DFT results

| crystal | case | method | hydrogen-bond length from H to Cl or N [Å] |
|---|---|---|---|
| β-Si3N4(0001) with 6.0 NH2 and 6.0 NH per nm² | band of the antisymmetric N-H stretch of weakly hydrogen-bonded NH2 bonded to Hf and Si (one mode per cell) at the reacting site before the step N-HfCl3* + NH3 → N-HfCl2(NH2)* + HCl (earlier: HfCl4 binds at N-H and loses Cl as HCl), 1.5 nm² cell | r²SCAN+rVV10 | 2.49 |